1. Li2TlPO4 in I-42m: HSEsol electron effective mass 0.70 m_e